Task: estimate the r2SCAN result for Mg<sub>3</sub>PtZn<sub>3</sub>Ge<sub>2</sub> (P-62m, no. 189).
Answer: ΔH<sub>f</sub> -0.33 eV/atom